Simulation summary

| Crystal | Symmetry | System | Theory | Remark | Result |
|---|---|---|---|---|---|
| In7P6As | R3m | - | PET-OMat-S (machine-learned potential) | without LO-TO splitting | top zone-centre optical mode 314 cm^-1 |
| selenium (Se) | Pmma | - | vdW-DF2 | doubtful | mean Fermi speed 8.808 10⁵ m/s |
| In5AlN6 | Cm | +0.75% uniaxial strain along [100] | PET-OMAD-S (machine-learned potential) | - | ΔE vs. the undeformed cell 0.409 meV per atom; stress along the uniaxial loading direction (positive for tension) 1.204 GPa |
| CsTlF2 | P4/mmm | - | PBEsol | - | calculated Eg 2.87 eV |